Calculated properties

Task: estimate the HSE06 result for SrAl2S4 in I422 (on the lattice of BaAl2S4).
Answer: softest optical mode frequency at q = 0 (negative if unstable) 43.47 cm-1